Calculated properties

r2SCAN-D4//ωB97X-D3(BJ) predicts that the gas-phase ion-pair formation e⁻ + Ru(NMe2)2 → Ru(NMe2)⁺ + NMe2⁻ + e⁻ (remark: not checked against measurements; a ground state's spin is unsure) has a minimum energy thermochemically required for the reaction at 0 K of 9.19 eV.